At the HISS level, the (N_O–H_i) defect complex in beta-gallium oxide [C2/m] (on the O site with 3 Ga neighbours at a mean 1.87 Å, net spin 1 μB at charge +1 and 0 μB at charge 0, in a metastable form at charge +1) (remark: one charge is never the lowest (negative U); from an extrapolated curve; such values missed their lab check) shows a lattice relaxation energy in charge state +1, starting from the relaxed structure of charge state 0 of 1.42 eV and a Huang–Rhys S of the final charge state +1 after a vertical transition at the geometry of charge state 0 of 41.
According to rev-vdW-DF2, the reaction SiCl2N(CH3)2* → SiClN(CH3)2* + Cl* on Co/Si-terminated CoSi2(110) (remark: this method missed its lab check) has a transition-state energy relative to the adsorbed reactant of 0.32 eV.
According to r2SCAN meta-GGA, 3:1:2 amorphous In-Mg-Zn oxide (In:Mg:Zn atomic ratio) (remark: a learned potential made the glass; not checked against measurements) has a P(CN = 3) for O of 14 %, a P(CN = 4) for O of 81 % and a P(CN = 5) for O of 5 %.
At the r2SCAN ΔSCF on HSE06 geometries level, an In atom (bonded to 1 O at 2.37 Å, 2 As at 2.77 to 2.79 Å and 1 Al at 2.79 Å; 1.4 Å from the defect's centre; 0.1 Å into the amorphous Al2O3 from the interface) at an O vacancy (charge 0; 0.8 Å into the amorphous Al2O3 from the interface) in a stack of cation-terminated In0.5Ga0.5As(001)/Al2O3 heterostructure (remark: atoms' shifts narrowly missed their lab check; one small model of the interface; the alloy is an ordered stand-in; atoms move off their sites; includes this model's interface dipole) shows an In 3d core-level shift (CLS) from the mean binding energy inside the In0.5Ga0.5As in the absence of the defect of 0.02 eV.
According to PBEsol ΔSCF on r2SCAN+rVV10 geometries, a C atom (in C6H18N3Zr; bonded to 3 H and N; one of 6 alike) of the adsorbed product of the step N-H* + Zr(NMe2)4 → N-Zr(NMe2)3* + HNMe2 on (111)-oriented TiN with one NH on every N site of the next growth layer (coverage 1.08 per nm²) (remark: its lab check passed, but had no case like this; an idealized termination; the product may have lower forms; the hole is probably overscreened in this small cell) has a C 1s core-level binding energy (CLBE, Fermi-level reference, aligned to one measured peak) of 286.04 eV.
At the RPBE//r2SCAN+rVV10 level, the reaction SiH3(NiPr2) → SiH3* + NiPr2* (dissociative adsorption) on bare Al(111) (1.10 nm² cell) (remark: not checked against measurements) shows an adsorption energy before reaction (negative if bound) of 0.18 eV, an energy of the product relative to the separated reactants of 1.28 eV and a ΔE_rxn from the separated reactants to the product, at the most favourable site found of 0.59 eV.
According to r2SCAN+rVV10, a single Mg adatom at a B step (with a triangular microfacet) of Rh(111) (remark: this method missed its lab check on metal adatoms; the slab's magnetism may be an artefact) has a ΔE_ads at the bottom of the step, from the free atom (negative for exothermic adsorption) of -3.459 eV.
At the DLPNO-CCSD(T)/CBS//B3LYP-D4 plus ωB97M-V/SMD solvation level, the aqueous cleavage of the Si-As bond of SiF3-AsH2 (a cluster model of arsenic-doped silicon) by HF (3 further explicit waters, etchant at 1 mol/L, an alternative to the lowest path found, associative path) (remark: this method missed its lab check; a structure keeps a stray imaginary mode) shows a maximum Gibbs energy rise from the reactants or any minimum to a later transition state at 25 °C of 58.3 kJ/mol.
At the HSE06 on r2SCAN geometries level, an In atom (bonded to 6 O; 3.81 Å from the defect) at an O vacancy holding two H (charge 0; as two H on metals; the missing O was bonded to 2 In, 1 Ga and 1 Zn; nearest metals Zn at 1.7 Å, Ga at 2.0 Å, In at 2.8 Å, In at 2.8 Å and In at 3.2 Å) in amorphous oxide with a metal composition of In:Ga:Zn = 3:2:1 (remark: such values missed their lab check, which had only other elements; a learned potential made the glass; includes a lasting rearrangement of the glass) shows a nuclear quadrupole interaction constant C_Q(¹¹⁵In) of 266 MHz.
According to HSE06 hybrid DFT, an O vacancy with 2 N in place of 2 O beside it near the interface of monoclinic HfO2(001) on amorphous SiO2 (0.7 Å into the monoclinic HfO2 from interface 1) (remark: one site in one model; a metastable level; a nearby site is lower; a lower state of another sort isn't counted; this method missed its lab check) has an Et − EV (+3/+2, m-HfO2) of 1.13 eV and an Et − EV (+2/+1, m-HfO2) of 2.26 eV.
At the transition-state theory on r2SCAN+rVV10 level, the reaction Ge-H* + AlCl3 → Ge-Cl* + AlHCl2 (ligand's swap with surface hydrogen) on Ge(100)-(2×1), with one H on each dimer atom (1.28 nm² cell) (remark: not checked against measurements; the products lie above the transition state) shows a log10 of the rate constant in s⁻¹ from the adsorbed state at 300 °C of 5.4 and a log10 of the rate constant in s⁻¹ from the adsorbed state at 400 °C of 6.5.
According to HSE06 hybrid DFT, Si on Hf's site next to Ti on Hf's site in HfO2 [Pca21] (charge -3, spin 3/2, about C1 symmetry, nucleus: O with 1 Si at 1.67 Å, 1 Hf at 2.11 Å and 1 Ti at 2.20 Å, 2.2 Å from the atom with the most spin) (remark: a state with opposed spins is lower; the ground state is unsure; the electron may be partly the host's own) has a ¹⁷O A-tensor eigenvalue of smallest magnitude of -10.4 MHz, a ¹⁷O principal hyperfine coupling constant (middle by magnitude) of -10.6 MHz, an oxygen-17 hyperfine interaction tensor eigenvalue farthest from zero of -19.4 MHz and a core-polarisation term of the isotropic ¹⁷O HFCC of 2.33 MHz.
At the ωB97X-D3(BJ) level, the reactant complex of the gas-phase protolysis Nb(NH2)F4 + NH3 → Nb(NH2)2F3 + HF (singlet) shows a d(Nb–F) for the bond broken by the reaction of 1.89 Å, a Nb-F Mayer bond order (bond broken by the reaction) of 0.88, a d(H–N) for the bond broken by the reaction of 1.02 Å, a H-N Mayer bond order (bond broken by the reaction) of 0.97, a Nb–N distance (bond formed in the reaction) of 2.38 Å and a Nb-N MBO (bond formed on reaction) of 0.37.
At the ωB97M-V with measured sublimation enthalpies level, the reaction Ni(tmeda)Cl2(g) + SiH(CH3)3(g) → Ni(s) + SiCl2(g) + 7/2 C2H2(g) + 2 HCN(g) + 17/2 H2(g) (tmeda: tetramethylethylenediamine) (remark: this method missed its lab check) shows an enthalpy of reaction at 298 K of 14.92 eV.
At the r2SCAN+rVV10//rev-vdW-DF2 level, Ru(CH2CHCHCH2)(CO)3 adsorbed on the Ru(0001) surface precovered with 10.1 × 10^14 H atoms/cm² (1.59 nm² cell) (remark: the same calculation in rev-vdW-DF2 missed its lab check on clean surfaces; a ligand is bound by another atom than usual; the search may have missed a lower arrangement of the layer) shows an adsorption energy E_ads (negative = bound) of -4.04 eV and a ΔΔE_ads vs. clean surface (positive = weaker binding) of 0.84 eV.
At the LDA on r2SCAN+rVV10 geometries level, the short-circuited Ru(0001)/Pca2_1-HfO2(111)/Ru(0001) heterostructure (6 cation planes thick, hcp Ru strained to fit the film, abrupt single-domain model, polarization counted from cubic fluorite, with 1/2 O added for each outermost cation at its top interface, polarized away from the top interface) (remark: not checked against measurements; includes any change in the interface's reconstruction) shows an oxidation energy of the stoichiometric interface (relative to O2 at 0 K, uncorrected) of -2.79 eV per O added.